* A-type Y2O3 (space group P-3m1), (0001) surface, 11.8 Å film: HSE06@PBE IP 7.53 eV
* BiSbI6 (space group R3), sheet, 2 layers: HSE06 IP 6.64 eV
* BaZrO3 (space group I4/mcm), (100) surface plane, film thickness 6.0 Å: PBE0@PBE IP 6.28 eV
* CsCl-type CsI (space group Pm-3m), (110) surface plane, film thickness 15.9 Å: HSE06 IP 5.62 eV; vs experiment: CsI (Pm-3m): ionisation energy 6.45 eV (photoelectric threshold)